- YPd₂Sn₂ [P4/nmm, tetragonal], (1 0 0) facet, 6.6 Å thin film: r2SCAN+SOC vacuum work function 4.11 eV
- Hf₆Zr₂N [Fm3̄m, cubic]: PBEsol mean density of states in a window of roughly ±0.2 eV centred on E_F 1.024 states/eV per atom, arithmetic mean of the Voigt and Reuss shear moduli 52.90 GPa, polycrystalline Young's modulus (Hill) 138.9 GPa, C11 164.9 GPa, C12 103.5 GPa, C44 76.16 GPa
- RuPdP [F4̄3m, cubic], (1 1 0) facet, 5.9 Å thin film: PBEsol surface formation energy 1.85 J/m2
- SnP₂ [Pa3̄, cubic]: PBEsol average volume per atom 20.8 Å^3/atom
- full-Heusler Co₂FeAl, point defect Zn_Fe, 1 out of 8: HSE06 mean density of states in a window of roughly ±0.4 eV centred on E_F 0.333 states/eV per atom, spin polarisation near the Fermi level -17.46 %, net spin magnetic moment per cell 39.8 μ_B, maximum local spin moment 3.200 μ_B
- SrRuO₃ [Imma, orthorhombic]: r2SCAN ΔH_f -2.09 eV atom⁻¹
- CaNiAgGe [P4/nmm, tetragonal], (1 0 1) facet, 11.0 Å thin film: PBEsol mean density of states in a window of roughly ±0.2 eV centred on E_F 0.414 states/eV per atom
- BaCaAl4Se4Te4 [C222]: mBEEF (remark: doubtful: the cell and its end members may not have kept one structure) energy relative to the composition-weighted average of BaAl₂Se₂Te₂ and CaAl₂Se₂Te₂ in their Cccm forms 2.805 meV per atom